Calculated properties

hybrid DFT (HSE06) predicts that arsenic vacancy near the interface of (110)-oriented In0.5Ga0.5As with Al2O3 (5.0 Å deep in In0.5Ga0.5As, measured from interface 1 (upper (110) face of In0.5Ga0.5As against Al2O3), 2 Ga + 2 In neighbours) (remark: one site in one model; one charge is only metastable; includes a wider rearrangement of the stack; not converged with the cell's size; this method missed its lab check) has a (-1/-2) charge transition level above the VBM of In0.5Ga0.5As of 1.08 eV, a depth of the (-1/-2) level below the In0.5Ga0.5As conduction band minimum of -0.56 eV, a (-1/-2) charge transition level above the VBM of amorphous Al2O3 of 5.14 eV, an E_C − E_t (-1/-2, a-Al2O3) of 0.30 eV, a (-1/-3) charge transition level above the VBM of In0.5Ga0.5As of 0.98 eV and a depth of the (-1/-3) level below the In0.5Ga0.5As conduction band minimum of -0.46 eV.